Computed values

Ge3SnC4 (Pm) / DFT-LDA / computed energy band gap 0.0 eV
Hf3Pt4 (I4/mmm), on the lattice of Ta3Pt4 / MGGAC / D(E) averaged from about 0.2 eV below to about 0.2 eV above EF 0.698 states/eV per atom